DFT results

| Compound | Space group | System | Theory | Remark | Result |
|---|---|---|---|---|---|
| alpha-quartz silica | - | complex of an oxygen vacancy and germanium replacing silicon, defect charge -1, electron spin 1/2, point symmetry ~C1 | hybrid DFT (HSE06) | a lower, rearranged state exists | net spin on all the Ge atoms 0.34 electrons; net spin on all the O atoms 0.30 electrons; net spin on all the Si atoms 0.36 electrons |
| silicon (Si) | - | complex of the silicon self-interstitial and a germanium substitutional, charge state -1, total spin 1/2, point group approx. Cs | r²SCAN on HSE06 geometries | probably depends on the cell's size; sensitive to the k-mesh | net spin on all the Ge atoms 0.12 electrons; net spin on all the Si atoms 0.88 electrons |
| alpha-quartz germania | P3121 | germanium vacancy, defect charge -1, electron spin 1/2, point symmetry ~C1 | PBEsol on HSE06 geometries | this charge is never the stable one; another electronic state than HSE06's | net spin on all the Ge atoms -0.01 electrons; net spin on all the O atoms 1.01 electrons |
| zinc-blende SiGe | F-43m | vacancy of Ge next to a vacancy of Si, an ordered alloy, charge -3, spin 1/2, about C1 symmetry | PBEsol on HSE06 geometries | sensitive to the k-mesh | net spin on all the Ge atoms 0.55 electrons; net spin on all the Si atoms 0.45 electrons |